Calculated properties

r2SCAN+SOC gives a neutral Hf-on-Rh antisite in tetragonal HfRh4Zn2Ga (space group P4/mmm, #123) (32-atom cell, μi = μi(pure element)) (remark: doubtful: it includes the strain energy of another functional's geometry) a formation energy of 2.24 eV.